{"compound": "orthorhombic Hf3ZrO8", "space_group": "Amm2", "method": "SevenNet-0 (machine-learned potential)", "energy relative to the I-42m ordering [meV atom⁻¹]": 0.582}
{"compound": "tetragonal LaBiAl2O6", "space_group": "P4/nbm", "method": "PBE+D3(BJ)", "remark": "doubtful: it includes the strain energy of another functional's geometry", "energy relative to the I-42m ordering [meV atom⁻¹]": 2.205}
{"compound": "monoclinic cadmium indium selenide", "space_group": "C2", "method": "WC", "remark": "doubtful: it includes the strain energy of another functional's geometry", "energy relative to the I-42m ordering [meV atom⁻¹]": 0.279}
{"compound": "orthorhombic Al4PAs3", "space_group": "Pmm2", "method": "DFT (PBE)", "energy relative to the I-42m ordering [meV atom⁻¹]": 0.765}
{"compound": "tetragonal BaPbRu2O6", "space_group": "P42/mcm", "method": "DFT (PBE)", "remark": "doubtful: it includes the strain energy of another functional's geometry", "energy relative to the I-42m ordering [meV atom⁻¹]": 4.516}
{"compound": "MgZn3O4", "space_group": "Pmm2", "method": "rigid-ion Morse (force field)", "energy relative to the I-42m ordering [meV atom⁻¹]": 0.230}
{"compound": "orthorhombic CZTSe", "space_group": "Amm2", "method": "PET-OMat-S (machine-learned potential)", "energy relative to the I-42m ordering [meV atom⁻¹]": 27.29}
{"compound": "monoclinic In4As3Sb", "space_group": "Pc", "method": "DFT (PBE)", "remark": "doubtful: it includes the strain energy of another functional's geometry", "energy relative to the I-42m ordering [meV atom⁻¹]": 0.921}